Relaxed structures from a DFT study of these cases:
- an O vacancy with added 2 H near the interface of Al2O3 on GaN(0001)
- an O vacancy near the interface of Al2O3 on GaN(0001)

They can include metastable forms and reference structures, such as a clean host or a free molecule. Learned potentials proposed many of the starting structures, and made any amorphous part.

A periodic cell (Al52Ga75H6N75O78, charge +2), relaxed in r2SCAN:
286
Lattice="11.4785 0 0 -0.4415 11.47 0 -0.3313 -0.3754 23.6772" pbc="T T T"
N 7.859 5.502 0.038
N 0.797 10.097 0.041
N 8.737 2.463 0.114
N 2.523 4.01 0.097
N 10.956 4.791 0.137
N 6.538 0.178 0.239
N 0.337 1.694 0.201
N 4.751 6.269 0.169
N 6.961 8.559 0.156
N 3.904 9.37 0.197
N 1.685 7.067 0.257
N 10.049 7.838 0.285
N 9.158 10.895 0.289
Ga 5.162 1.491 0.683
Ga 2.158 2.198 0.717
Ga 7.354 3.743 0.682
Ga 10.472 3.011 0.777
Ga 4.314 4.473 0.76
Ga 1.225 5.25 0.816
Ga 9.574 6.012 0.806
Ga 6.556 6.756 0.779
Ga 3.482 7.576 0.825
Ga 0.343 8.364 0.835
Ga 5.669 9.834 0.835
Ga 2.546 10.634 0.756
Ga 10.967 11.344 0.807
Ga 8.299 0.736 0.856
Ga 8.685 9.088 0.887
N 5.183 1.449 2.676
N 2.11 2.207 2.687
N 10.497 2.977 2.73
N 7.393 3.736 2.686
N 4.306 4.496 2.725
N 6.527 6.793 2.741
N 2.539 10.628 2.72
N 10.951 11.38 2.75
N 8.284 0.698 2.785
N 1.226 5.269 2.756
N 9.607 6.022 2.758
N 3.436 7.568 2.764
N 0.351 8.337 2.772
N 8.719 9.096 2.812
N 5.646 9.861 2.773
Ga 3.431 0.941 3.35
Ga 5.637 3.221 3.341
Ga 6.505 0.191 3.373
Ga 0.35 1.703 3.362
Ga 8.722 2.489 3.375
Ga 2.547 3.982 3.367
Ga 10.936 4.755 3.386
Ga 7.836 5.505 3.366
Ga 4.76 6.278 3.364
Ga 1.669 7.051 3.394
Ga 10.055 7.809 3.39
Ga 6.953 8.575 3.411
Ga 3.867 9.363 3.377
Ga 0.793 10.117 3.405
Ga 9.174 10.89 3.4
N 6.51 0.185 5.331
N 3.421 0.938 5.317
N 0.341 1.697 5.326
N 8.732 2.47 5.34
N 5.636 3.227 5.312
N 2.537 3.987 5.336
N 10.935 4.752 5.345
N 7.84 5.521 5.328
N 4.753 6.293 5.328
N 1.657 7.046 5.347
N 10.055 7.811 5.345
N 3.862 9.361 5.336
N 6.957 8.594 5.363
N 0.779 10.109 5.354
N 9.173 10.886 5.354
Ga 4.311 4.503 5.932
Ga 3.422 7.573 5.946
Ga 11.381 -0.083 5.984
Ga 8.277 0.682 5.969
Ga 5.181 1.449 5.954
Ga 2.098 2.201 5.97
Ga 10.501 2.967 5.974
Ga 7.401 3.739 5.953
Ga 1.215 5.265 5.979
Ga 9.607 6.027 5.962
Ga 6.524 6.802 5.954
Ga 0.337 8.324 5.982
Ga 8.739 9.095 5.972
Ga 5.625 9.877 5.968
Ga 2.538 10.631 5.977
N -0.09 -0.098 7.945
N 8.27 0.668 7.938
N 5.167 1.453 7.918
N 2.089 2.198 7.945
N 10.509 2.957 7.944
N 7.406 3.738 7.919
N 4.311 4.516 7.902
N 9.602 6.021 7.922
N 6.53 6.823 7.918
N 3.41 7.579 7.905
N 0.336 8.312 7.943
N 8.754 9.092 7.932
N 5.616 9.893 7.934
N 2.525 10.631 7.939
N 1.206 5.264 7.962
Ga 8.735 2.448 8.537
Ga 5.635 3.228 8.499
Ga 2.549 3.982 8.515
Ga 7.841 5.528 8.539
Ga 4.749 6.322 8.474
Ga 6.97 8.635 8.508
Ga 3.848 9.359 8.547
Ga 6.493 0.21 8.588
Ga 3.417 0.931 8.581
Ga 0.332 1.664 8.604
Ga 10.899 4.75 8.575
Ga 1.663 7.059 8.569
Ga 10.056 7.79 8.576
Ga 0.775 10.084 8.597
Ga 9.181 10.881 8.573
N 4.762 6.349 10.435
N 8.739 2.448 10.486
N 5.631 3.256 10.471
N 2.588 3.982 10.502
N 7.806 5.537 10.518
N 10.054 7.754 10.539
N 6.975 8.694 10.465
N 3.833 9.354 10.502
N 9.194 10.889 10.527
N 6.444 0.269 10.58
N 3.392 0.928 10.561
N 0.325 1.626 10.599
N 10.875 4.744 10.57
N 1.68 7.029 10.563
N 0.784 10.019 10.566
Ga 4.357 4.569 10.928
Ga 7.416 3.718 11.032
Ga 1.213 5.224 11.021
Ga 6.528 6.908 10.979
Ga 10.481 2.924 11.131
Ga 3.445 7.582 11.141
Ga 8.771 9.115 11.089
Ga 5.597 9.923 11.085
Ga 8.273 0.67 11.194
Ga 5.09 1.554 11.212
Ga 2.085 2.207 11.152
Ga 0.321 8.241 11.24
Ga 2.514 10.601 11.188
Ga 9.536 6.021 11.265
Ga -0.53 11.267 11.276
H 8.332 0.622 12.729
O 6.477 7.238 12.847
H 3.666 7.458 12.775
O 7.362 3.332 12.877
O 1.192 5.024 12.87
H 5.749 5.81 12.927
O 9.008 8.917 12.921
O 5.257 9.88 12.908
O 4.59 2.254 13.03
O 1.827 2.417 12.981
O 5.084 5.031 12.981
O 10.446 2.995 13.078
O 9.006 6.088 13.13
O -0.285 10.674 13.067
O 2.539 10.795 13.076
O 0.201 7.834 13.154
Al 8.119 7.602 13.665
Al 5.762 3.37 13.761
Al 0.578 3.553 13.789
Al 8.812 2.878 13.87
Al 0.814 6.372 13.948
Al 5.364 8.386 13.934
Al 4.098 10.823 14.004
Al 10.535 9.168 14.056
Al 1.095 11.115 14.249
Al 3.002 2.378 14.333
Al 3.989 5.69 14.346
O 8.677 1.332 14.759
O -0.283 5.209 14.836
O 2.392 6.291 14.821
O 6.969 8.583 14.848
O 5.586 0.454 14.91
Al 9.338 5.716 14.923
O 4.109 3.97 14.971
O 5.049 6.878 15.024
O 4.219 9.36 15.022
O 3.154 0.739 15.132
O 0.45 0.792 15.124
O 9.636 7.611 15.09
O 8.953 3.998 15.172
O 0.707 9.631 15.215
O 9.445 10.237 15.191
O 6.596 2.977 15.274
O 1.507 3.113 15.297
Al 10.18 0.489 15.361
Al 7.054 1.132 15.576
O 7.477 5.919 15.586
Al 7.989 9.613 15.94
Al 6.522 7.297 16.185
Al 7.468 4.213 16.314
Al 4.539 0.838 16.465
O 7.261 11.058 16.54
Al 0.7 1.988 16.583
Al 2.316 6.537 16.606
Al -0.208 5.065 16.653
Al 4.037 9.145 16.737
O 10.388 1.429 16.819
Al 4.358 4.028 16.787
O 9.664 5.806 16.916
O 0.643 6.525 16.944
O 2.527 8.248 16.886
Al 0.943 9.18 16.898
Al 9.64 7.596 17.052
O 7.962 8.231 17.066
O 6.167 1.401 17.172
O 3.85 2.4 17.185
O 5.941 4.579 17.394
O 3.218 5.268 17.413
O 5.308 8.016 17.353
O 10.733 8.953 17.422
O 3.984 10.773 17.443
O 0.028 3.539 17.452
O 8.517 3.799 17.768
Al 9.599 2.446 17.993
Al 7.172 0.348 18.069
O 1.576 1.403 18.075
O 1.544 9.899 18.473
O 8.521 1.186 18.718
Al 9.055 5.349 18.702
Al 3.28 2.319 18.891
O 9.698 7.205 18.958
Al 5.068 7.684 19.095
Al 10.28 9.351 19.119
Al 1.544 0.013 19.217
O 5.914 10.802 19.248
O 2.137 3.687 19.305
Al 5.891 4.651 19.256
O 8.68 10.134 19.34
O -0.622 11.059 19.31
Al 0.323 3.488 19.375
O 10.735 4.972 19.368
Al 2.929 5.325 19.415
O 4.64 6.021 19.438
O 1.69 6.658 19.446
O 3.744 8.841 19.38
Al 4.101 10.683 19.376
O 10.587 2.211 19.479
O 3.408 0.631 19.587
O 4.781 3.277 19.628
Al 1.939 8.47 19.64
Al 9.867 0.528 19.686
O 7.548 5.208 19.71
Al -0.191 6.672 19.789
O 6.507 8.105 19.936
Al 7.12 9.699 19.881
O 0.109 8.505 20.047
O 1.587 -0.257 21.138
O 6.73 2.104 21.326
O 0.544 3.649 21.296
O 3.041 5.133 21.312
O 3.975 10.632 21.322
O 9.318 0.643 21.409
O 5.802 4.773 21.498
O 10.77 6.31 21.524
O 2.038 8.672 21.457
O 3.409 2.298 21.571
Al 5.228 2.935 21.559
O 8.974 3.862 21.58
O 7.249 9.766 21.644
Al 3.168 0.475 21.697
Al 7.61 5.136 21.663
O 8.021 6.929 21.725
O 4.823 7.654 21.729
O 10.036 9.275 21.728
Al 0.481 9.615 21.777
Al 8.34 2.144 21.905
Al 2.233 3.644 21.894
Al 10.614 4.521 21.942
Al 6.633 8.077 21.9
Al 4.477 5.903 21.987
Al 3.659 9.017 22.026
Al 9.634 7.531 22.136
Al 8.772 10.49 22.15
H 6.243 -0.227 22.895
H -0.013 1.296 22.857
H 1.352 6.712 22.913
N 3.094 0.517 23.664
N 5.262 2.872 23.653

A periodic cell (Al52Ga75H6N75O78, charge +2), relaxed in r2SCAN:
286
Lattice="11.4785 0 0 -0.4415 11.47 0 -0.3313 -0.3754 23.6772" pbc="T T T"
N 7.859 5.5 0.032
N 0.801 10.089 0.035
N 8.738 2.46 0.113
N 2.522 4.008 0.094
N 10.954 4.788 0.136
N 6.962 8.556 0.15
N 6.54 0.174 0.238
N 0.337 1.69 0.198
N 4.752 6.269 0.164
N 3.907 9.364 0.2
N 1.684 7.062 0.255
N 10.048 7.834 0.283
N 9.16 10.89 0.286
Ga 5.163 1.488 0.686
Ga 2.158 2.195 0.716
Ga 7.354 3.741 0.683
Ga 10.472 3.007 0.78
Ga 4.314 4.47 0.758
Ga 1.224 5.245 0.818
Ga 9.572 6.008 0.808
Ga 6.556 6.753 0.78
Ga 3.48 7.57 0.828
Ga 0.343 8.358 0.837
Ga 5.673 9.831 0.84
Ga 2.546 10.629 0.759
Ga 10.97 11.338 0.806
Ga 8.301 0.733 0.857
Ga 8.686 9.085 0.888
N 5.181 1.443 2.673
N 2.107 2.201 2.683
N 10.494 2.971 2.729
N 7.389 3.73 2.681
N 4.303 4.49 2.719
N 6.524 6.787 2.737
N 2.536 10.621 2.718
N 10.949 11.373 2.747
N 8.281 0.692 2.784
N 1.221 5.262 2.755
N 9.603 6.016 2.756
N 3.432 7.561 2.762
N 0.347 8.33 2.771
N 8.716 9.09 2.81
N 5.644 9.855 2.772
Ga 5.634 3.216 3.341
Ga 6.502 0.184 3.375
Ga 3.427 0.935 3.35
Ga 0.346 1.697 3.364
Ga 8.718 2.484 3.377
Ga 2.544 3.975 3.367
Ga 10.932 4.749 3.389
Ga 7.832 5.498 3.369
Ga 4.757 6.272 3.365
Ga 1.665 7.044 3.397
Ga 10.05 7.802 3.393
Ga 6.949 8.568 3.413
Ga 3.865 9.355 3.379
Ga 0.79 10.11 3.406
Ga 9.171 10.883 3.401
N 6.503 0.175 5.329
N 3.413 0.928 5.313
N 0.334 1.689 5.324
N 8.723 2.464 5.339
N 5.631 3.219 5.308
N 2.531 3.978 5.33
N 10.926 4.745 5.344
N 7.833 5.512 5.325
N 4.746 6.284 5.322
N 1.65 7.037 5.346
N 10.045 7.802 5.346
N 3.855 9.351 5.334
N 6.949 8.584 5.36
N 0.772 10.1 5.352
N 9.167 10.876 5.353
Ga 4.305 4.495 5.933
Ga 3.417 7.561 5.95
Ga 11.374 -0.091 5.985
Ga 8.27 0.675 5.967
Ga 5.174 1.44 5.952
Ga 2.092 2.193 5.971
Ga 10.493 2.959 5.975
Ga 7.392 3.733 5.96
Ga 1.209 5.254 5.979
Ga 9.596 6.018 5.968
Ga 6.516 6.792 5.956
Ga 0.327 8.314 5.982
Ga 8.728 9.086 5.976
Ga 5.618 9.866 5.973
Ga 2.533 10.62 5.978
N -0.1 -0.108 7.944
N 8.263 0.66 7.931
N 5.157 1.44 7.909
N 2.082 2.187 7.942
N 10.498 2.948 7.944
N 7.393 3.732 7.924
N 4.302 4.507 7.891
N 9.586 6.011 7.929
N 6.519 6.811 7.91
N 3.4 7.563 7.905
N 0.321 8.302 7.94
N 8.738 9.083 7.934
N 5.606 9.877 7.936
N 2.517 10.614 7.938
N 1.194 5.248 7.956
Ga 8.722 2.44 8.537
Ga 5.616 3.217 8.507
Ga 2.548 3.973 8.522
Ga 4.745 6.306 8.488
Ga 6.954 8.612 8.524
Ga 6.485 0.199 8.577
Ga 3.408 0.916 8.575
Ga 0.324 1.657 8.6
Ga 10.888 4.742 8.577
Ga 7.819 5.526 8.556
Ga 1.648 7.044 8.557
Ga 10.04 7.782 8.576
Ga 3.838 9.341 8.551
Ga 0.765 10.072 8.594
Ga 9.169 10.872 8.57
N 4.751 6.336 10.429
N 8.727 2.439 10.485
N 5.61 3.229 10.46
N 2.58 3.969 10.493
N 7.779 5.533 10.539
N 1.65 7.011 10.542
N 10.032 7.747 10.541
N 6.955 8.664 10.474
N 3.819 9.331 10.514
N 9.183 10.88 10.523
N 6.44 0.253 10.559
N 3.379 0.904 10.553
N 0.315 1.62 10.598
N 10.861 4.738 10.579
N 0.772 10.007 10.565
Ga 7.387 3.707 11.019
Ga 4.357 4.558 11.011
Ga 1.208 5.205 11.01
Ga 2.084 2.198 11.133
Ga 10.467 2.916 11.125
Ga 6.48 6.874 11.081
Ga 3.42 7.543 11.123
Ga 8.746 9.108 11.086
Ga 5.588 9.914 11.067
Ga 8.258 0.66 11.189
Ga 5.083 1.525 11.202
Ga 0.305 8.227 11.222
Ga 2.504 10.584 11.191
Ga 9.512 6.014 11.259
Ga -0.54 11.263 11.262
H 8.312 0.604 12.726
H 3.53 7.331 12.742
O 4.86 4.82 12.841
O 7.345 3.323 12.858
O 1.218 5.015 12.878
O 6.537 7.428 12.879
O 9.038 8.966 12.929
O 5.249 9.981 12.906
O 1.839 2.398 12.975
O 4.613 2.093 13.064
O 10.443 3 13.086
O 9.001 6.122 13.142
O -0.278 10.702 13.065
O 2.527 10.779 13.084
O 0.194 7.838 13.152
Al 5.708 3.371 13.681
Al 8.157 7.653 13.668
Al 0.592 3.528 13.774
Al 8.79 2.906 13.854
Al 0.799 6.372 13.936
Al 5.489 8.522 13.893
Al 10.56 9.204 14.036
Al 4.072 10.886 14.03
Al 3.871 5.569 14.088
Al 1.098 11.122 14.239
Al 3.022 2.353 14.32
O 8.677 1.367 14.76
O -0.301 5.226 14.837
O 2.376 6.275 14.826
Al 9.328 5.737 14.917
O 4.885 6.895 14.862
O 6.989 8.628 14.943
O 5.611 0.423 14.985
O 4.053 3.948 14.965
O 4.266 9.356 15.042
O 3.184 0.712 15.13
O 0.471 0.795 15.139
O 9.624 7.631 15.107
O 6.546 3 15.238
O 8.893 4.041 15.151
O 0.721 9.63 15.202
O 9.481 10.278 15.19
Al 10.193 0.535 15.345
O 1.506 3.104 15.287
H 4.154 7.398 15.254
Al 7.059 1.181 15.583
O 7.415 5.966 15.646
Al 8.055 9.684 15.981
Al 7.417 4.223 16.302
Al 6.7 7.409 16.321
Al 4.569 0.867 16.485
Al 0.712 2.006 16.588
Al -0.224 5.076 16.648
Al 2.273 6.518 16.612
O 7.3 11.108 16.572
O 10.391 1.473 16.807
Al 4.327 4.038 16.757
O 2.561 8.237 16.844
Al 4.052 9.197 16.781
O 9.645 5.817 16.913
O 0.597 6.568 16.936
Al 0.965 9.191 16.882
Al 9.717 7.605 17.06
O 8.052 8.312 17.134
O 6.193 1.454 17.194
O 3.847 2.406 17.192
O 5.318 7.988 17.318
O 5.909 4.561 17.395
O 3.193 5.271 17.418
O 10.763 8.988 17.424
O 0.065 3.569 17.452
O 4.008 10.81 17.469
O 8.508 3.804 17.749
Al 9.588 2.456 18
Al 7.181 0.387 18.09
O 1.585 1.407 18.076
O 1.571 9.899 18.456
O 8.532 1.205 18.749
Al 9.052 5.348 18.693
Al 3.289 2.324 18.9
O 9.728 7.223 18.953
Al 5.074 7.673 19.095
Al 10.294 9.362 19.127
Al 1.562 0.014 19.213
Al 5.888 4.637 19.248
O 2.145 3.69 19.314
O 3.762 8.849 19.328
O 5.931 10.817 19.254
O -0.604 11.069 19.308
Al 0.331 3.502 19.371
O 10.734 4.983 19.358
Al 2.931 5.326 19.414
O 4.642 6.015 19.426
O 1.696 6.666 19.427
O 8.698 10.151 19.352
Al 4.12 10.698 19.398
O 10.6 2.224 19.47
O 3.415 0.634 19.594
O 4.786 3.267 19.641
Al 1.953 8.476 19.634
Al 9.888 0.539 19.697
O 7.544 5.214 19.696
Al -0.183 6.679 19.793
O 6.522 8.113 19.904
Al 7.136 9.708 19.878
O 0.129 8.518 20.051
O 1.6 -0.268 21.134
O 6.734 2.101 21.324
O 0.545 3.662 21.291
O 3.042 5.142 21.308
O 3.984 10.625 21.319
O 9.334 0.647 21.416
O 2.062 8.667 21.445
O 5.804 4.774 21.493
O 10.774 6.313 21.522
O 3.406 2.297 21.573
Al 5.231 2.932 21.565
O 8.974 3.865 21.572
O 7.255 9.764 21.639
Al 3.17 0.475 21.704
Al 7.61 5.136 21.663
O 8.024 6.929 21.713
O 4.832 7.656 21.706
O 10.04 9.271 21.721
Al 0.492 9.606 21.774
Al 8.343 2.143 21.907
Al 2.234 3.648 21.892
Al 10.614 4.522 21.946
Al 6.641 8.078 21.899
Al 4.481 5.903 21.987
Al 3.671 9.014 22.039
Al 9.636 7.53 22.137
Al 8.78 10.489 22.149
H 6.246 -0.23 22.894
H -0.016 1.292 22.854
H 1.352 6.706 22.912
N 5.263 2.869 23.648
N 3.096 0.511 23.663

A periodic cell (Al52Ga75H6N75O78), relaxed in r2SCAN:
286
Lattice="11.4785 0 0 -0.4415 11.47 0 -0.3313 -0.3754 23.6772" pbc="T T T"
N 7.86 5.503 0.019
N 0.796 10.095 0.024
N 8.737 2.462 0.098
N 2.523 4.01 0.083
N 10.955 4.792 0.125
N 6.961 8.56 0.141
N 6.539 0.177 0.223
N 0.337 1.694 0.182
N 4.753 6.27 0.152
N 1.686 7.066 0.241
N 3.905 9.37 0.188
N 10.048 7.84 0.274
N 9.158 10.894 0.278
Ga 5.162 1.491 0.676
Ga 2.158 2.197 0.71
Ga 7.354 3.744 0.676
Ga 10.473 3.01 0.769
Ga 4.315 4.473 0.751
Ga 1.226 5.25 0.81
Ga 9.574 6.012 0.802
Ga 6.556 6.756 0.773
Ga 3.482 7.574 0.82
Ga 0.344 8.363 0.829
Ga 5.671 9.835 0.832
Ga 2.545 10.633 0.752
Ga 10.969 11.344 0.8
Ga 8.299 0.737 0.851
Ga 8.685 9.088 0.884
N 5.185 1.448 2.659
N 2.113 2.205 2.672
N 10.499 2.975 2.715
N 7.393 3.735 2.668
N 4.309 4.495 2.707
N 1.227 5.268 2.742
N 9.608 6.021 2.747
N 6.53 6.791 2.728
N 2.541 10.626 2.708
N 10.953 11.377 2.737
N 8.285 0.696 2.773
N 3.438 7.566 2.752
N 0.353 8.335 2.76
N 8.72 9.094 2.803
N 5.649 9.859 2.763
Ga 3.434 0.94 3.348
Ga 5.639 3.218 3.336
Ga 6.506 0.19 3.373
Ga 0.353 1.701 3.359
Ga 8.724 2.488 3.371
Ga 2.55 3.98 3.362
Ga 10.94 4.752 3.384
Ga 7.838 5.502 3.366
Ga 4.763 6.275 3.364
Ga 1.672 7.049 3.393
Ga 10.058 7.807 3.39
Ga 6.955 8.571 3.412
Ga 3.87 9.36 3.377
Ga 0.795 10.115 3.404
Ga 9.177 10.888 3.399
N 6.514 0.18 5.324
N 3.426 0.934 5.309
N 0.346 1.693 5.316
N 8.735 2.467 5.328
N 5.641 3.221 5.3
N 2.543 3.983 5.32
N 10.942 4.748 5.335
N 7.844 5.516 5.323
N 4.758 6.288 5.321
N 1.662 7.043 5.34
N 10.06 7.808 5.341
N 3.867 9.356 5.33
N 0.784 10.104 5.347
N 9.178 10.88 5.347
N 6.961 8.587 5.359
Ga 4.315 4.496 5.933
Ga 11.386 -0.085 5.985
Ga 8.283 0.679 5.968
Ga 5.186 1.446 5.959
Ga 2.104 2.201 5.971
Ga 10.505 2.963 5.973
Ga 7.402 3.732 5.955
Ga 1.225 5.26 5.983
Ga 9.614 6.021 5.962
Ga 6.526 6.796 5.962
Ga 3.427 7.567 5.951
Ga 0.343 8.319 5.987
Ga 8.743 9.091 5.976
Ga 5.63 9.872 5.972
Ga 2.544 10.628 5.978
N -0.084 -0.101 7.944
N 8.278 0.662 7.931
N 5.174 1.448 7.92
N 2.098 2.197 7.941
N 10.511 2.952 7.938
N 7.405 3.727 7.918
N 4.315 4.507 7.892
N 9.613 6.015 7.919
N 6.534 6.815 7.929
N 3.416 7.573 7.907
N 0.342 8.307 7.948
N 8.758 9.087 7.937
N 5.623 9.886 7.938
N 2.531 10.624 7.938
N 1.218 5.259 7.962
Ga 8.74 2.442 8.537
Ga 5.628 3.226 8.525
Ga 2.565 3.977 8.543
Ga 7.854 5.512 8.532
Ga 4.744 6.301 8.481
Ga 6.975 8.63 8.517
Ga 3.854 9.353 8.55
Ga 6.503 0.206 8.591
Ga 3.421 0.927 8.583
Ga 0.342 1.666 8.605
Ga 10.914 4.741 8.579
Ga 1.67 7.05 8.581
Ga 10.063 7.781 8.582
Ga 0.78 10.081 8.603
Ga 9.188 10.879 8.573
N 4.762 6.337 10.435
N 8.746 2.435 10.487
N 5.625 3.246 10.49
N 2.612 3.976 10.523
N 7.827 5.513 10.52
N 6.982 8.673 10.497
N 3.843 9.355 10.51
N 9.207 10.88 10.527
N 6.461 0.255 10.583
N 3.397 0.919 10.564
N 0.331 1.622 10.604
N 10.886 4.736 10.576
N 1.696 7.021 10.591
N 10.062 7.743 10.551
N 0.789 10.012 10.577
Ga 6.531 6.866 10.898
Ga 7.412 3.697 11.031
Ga 1.229 5.206 11.024
Ga 10.485 2.919 11.13
Ga 4.376 4.571 11.078
Ga 3.467 7.58 11.14
Ga 8.788 9.109 11.083
Ga 5.603 9.922 11.087
Ga 8.285 0.66 11.192
Ga 5.095 1.536 11.225
Ga 2.094 2.206 11.15
Ga 0.331 8.232 11.249
Ga 2.518 10.602 11.191
Ga 9.548 6.006 11.273
Ga -0.518 11.273 11.274
H 8.355 0.617 12.729
H 3.781 7.534 12.795
O 7.359 3.325 12.883
O 4.983 4.933 12.93
O 1.175 4.999 12.881
O 6.536 7.217 12.859
O 9.045 8.962 12.93
O 5.276 9.884 12.926
O 1.826 2.382 12.997
O 4.579 2.185 13.092
O 10.443 2.978 13.099
O -0.265 10.707 13.086
O 2.544 10.798 13.092
O 8.993 6.105 13.164
H 6.255 6.322 13.156
O 0.203 7.847 13.191
Al 5.727 3.397 13.721
Al 8.233 7.657 13.732
Al 0.583 3.518 13.78
Al 8.803 2.876 13.867
Al 0.818 6.362 13.941
Al 5.301 8.414 13.965
Al 4.102 10.852 13.997
Al 10.585 9.222 14.052
Al 3.027 2.386 14.328
Al 4.009 5.657 14.258
Al 1.117 11.155 14.261
O 8.663 1.338 14.776
O -0.299 5.232 14.85
O 2.416 6.294 14.792
O 6.963 8.592 14.84
Al 9.334 5.699 14.936
O 5.581 0.439 14.952
O 4.083 3.972 15.009
O 5.064 6.869 14.98
O 4.197 9.385 15.04
O 0.444 0.802 15.144
O 9.606 7.621 15.112
O 3.139 0.746 15.157
O 8.936 3.99 15.183
O 0.708 9.66 15.226
O 9.445 10.247 15.207
O 6.565 2.989 15.262
O 1.496 3.121 15.308
Al 10.174 0.503 15.364
Al 7.037 1.162 15.579
O 7.47 5.917 15.613
Al 7.978 9.631 15.946
Al 6.513 7.301 16.176
Al 7.442 4.205 16.313
Al 4.53 0.849 16.476
Al 0.697 1.997 16.584
Al 2.334 6.535 16.569
O 7.249 11.069 16.551
Al -0.198 5.073 16.652
O 10.38 1.433 16.828
Al 4.343 4.033 16.791
Al 4.023 9.161 16.753
O 9.669 5.815 16.927
O 0.666 6.522 16.946
O 2.523 8.248 16.882
Al 0.939 9.178 16.895
Al 9.619 7.604 17.057
O 7.944 8.245 17.071
O 6.164 1.425 17.186
O 3.844 2.403 17.209
O 5.292 8.011 17.338
O 5.929 4.574 17.408
O 3.214 5.281 17.428
O 10.73 8.947 17.423
O 0.016 3.545 17.458
O 3.983 10.785 17.459
O 8.507 3.804 17.769
Al 9.594 2.458 17.994
Al 7.166 0.363 18.073
O 1.562 1.411 18.085
O 1.541 9.902 18.467
O 8.515 1.197 18.722
Al 9.05 5.351 18.698
Al 3.282 2.326 18.91
O 9.691 7.218 18.964
Al 5.065 7.684 19.086
Al 10.274 9.349 19.122
Al 1.54 0.016 19.214
O 2.133 3.695 19.301
Al 5.888 4.652 19.265
O 8.675 10.139 19.321
O 5.914 10.811 19.25
O -0.627 11.058 19.305
Al 0.32 3.493 19.372
O 10.73 4.979 19.366
Al 2.922 5.334 19.402
O 4.638 6.025 19.439
O 3.743 8.845 19.36
Al 4.101 10.688 19.379
O 10.582 2.216 19.481
O 1.684 6.663 19.454
O 3.404 0.631 19.586
O 4.78 3.277 19.637
Al 1.938 8.472 19.632
Al 9.864 0.531 19.678
O 7.546 5.216 19.706
Al -0.194 6.677 19.787
O 6.506 8.109 19.917
Al 7.119 9.702 19.869
O 0.111 8.509 20.042
O 1.584 -0.257 21.128
O 6.732 2.107 21.307
O 0.541 3.656 21.286
O 3.039 5.136 21.3
O 3.974 10.631 21.311
O 9.314 0.641 21.397
O 2.043 8.678 21.444
O 5.803 4.777 21.482
O 10.767 6.315 21.517
O 3.398 2.298 21.553
Al 5.229 2.935 21.562
O 8.973 3.864 21.564
O 7.249 9.768 21.63
Al 3.163 0.475 21.694
Al 7.611 5.14 21.662
O 8.02 6.934 21.71
O 4.822 7.659 21.71
O 10.029 9.277 21.706
Al 0.48 9.615 21.771
Al 8.339 2.146 21.896
Al 2.23 3.648 21.887
Al 10.611 4.524 21.938
Al 6.632 8.08 21.895
Al 4.476 5.906 21.975
Al 3.66 9.018 22.025
Al 9.631 7.534 22.13
Al 8.77 10.492 22.145
H -0.013 1.295 22.837
H 6.244 -0.229 22.88
H 1.353 6.712 22.897
N 3.094 0.515 23.647
N 5.261 2.872 23.629
